Simulation summary

Ba2CuWO6 in Cmc21 was studied in r2SCAN+U (remark: the magnetic order is undecided), where its energy advantage of parallel spin alignment over the best alternative arrangement equals 0.0 meV per magnetic atom.
Within DFT (r2SCAN), Ba2Fe4OS5 in P21 is found to have an energy advantage of parallel spin alignment over the best alternative arrangement of -157 meV per magnetic atom.